Simulation summary

LiBeVO4 (110) (I-4, No. 82); r²SCAN; surface energy γ 0.79 J/m2